First-principles data

Q: What does r2SCAN+rVV10 give for Th3Au [Cmcm]?
A: The bulk modulus B is 74 GPa.

Q: What does r2SCAN give for Cu2CdIn2Se5 [Cm]?
A: The bulk modulus B is 59 GPa.

Task: estimate the r2SCAN+U result for KNiSbO4 [C2].
Answer: bulk modulus B 75 GPa

Q: What does r2SCAN+rVV10 give for Rb2BaO2 [P21/c]?
A: The bulk modulus B is 25 GPa.

Task: estimate the r2SCAN+U result for CuZnMoO5 [C2/m].
Answer: bulk modulus B 56 GPa

Q: What does r2SCAN give for Pd14GaSn [P4/mmm]?
A: The bulk modulus B is 178 GPa.

Task: estimate the r2SCAN+rVV10 result for SrTh2Te5 [I4/mcm].
Answer: bulk modulus B 44 GPa

Q: What does r2SCAN give for Zn4MnSe4S [Imm2]?
A: The bulk modulus B is 65 GPa.

Task: estimate the PBEsol result for V2WCr [Immm].
Answer: bulk modulus B 249 GPa

Task: estimate the r2SCAN+U result for KBaGdMo3O12 [Cc].
Answer: bulk modulus B 57 GPa

Q: What does r2SCAN+rVV10 give for Pb4SnTe5 [R-3m]?
A: The bulk modulus B is 45 GPa.

Task: estimate the r2SCAN result for SrTi2Nb2O6 [P4/mmm].
Answer: bulk modulus B 196 GPa

Q: What does r2SCAN give for zinc-blende BP [F-43m]?
A: The bulk modulus B is 169 GPa.
Experiment gives BP (F-43m) a bulk modulus of 169 GPa.

Task: estimate the r2SCAN+rVV10 result for CsDyZnTe3 [Cmcm].
Answer: bulk modulus B 23 GPa

Q: What does r2SCAN+U give for Li2CoTi3(PO4)6 [R3]?
A: The bulk modulus B is 94 GPa.

Q: What does r2SCAN give for ZrNbC2 [I41/amd]?
A: The bulk modulus B is 270 GPa.

Task: estimate the r2SCAN result for BaAg2Au3 [P6/mmm].
Answer: bulk modulus B 78 GPa

Task: estimate the r2SCAN result for Sc4RhAl3 [Im-3m].
Answer: bulk modulus B 96 GPa

Task: estimate the r2SCAN result for Sc5ZrCo4 [P4/mmm].
Answer: bulk modulus B 89 GPa

Task: estimate the r2SCAN result for Lu5NiPb3 [P63/mcm].
Answer: bulk modulus B 67 GPa

Q: What does r2SCAN+U give for Mn3Ga2O8 [C2/m]?
A: The bulk modulus B is 134 GPa.

Q: What does r2SCAN give for HfZr4N4 [C2/m]?
A: The bulk modulus B is 221 GPa.

Task: estimate the r2SCAN result for Tb2MnC4 [Ibam].
Answer: bulk modulus B 122 GPa

Q: What does r2SCAN give for Ba3MnNb2O9 [P-3m1]?
A: The bulk modulus B is 143 GPa.